Simulation summary

Cu2Cd2N in P4/mmm, at 1.5 GPa | DFT-PBEsol | density of states N(E) averaged over approximately E_F ± 0.2 eV 0.360 states/eV per atom